DFT results

compound; space group; method; heat of formation [eV atom⁻¹]
Pt5Ga3; Cmmm; r2SCAN; -0.59